A Ga atom (bonded to 4 O at 1.83 to 1.92 Å) in amorphous InGaZnO4 quenched at 270 K/ps (defect-free, quenched sample 1) was studied in DFT-r2SCAN (remark: such values missed their lab check; a learned potential made the glass), where its ⁷¹Ga quadrupolar coupling constant C_Q equals 10.4 MHz and its η (EFG) equals 0.66.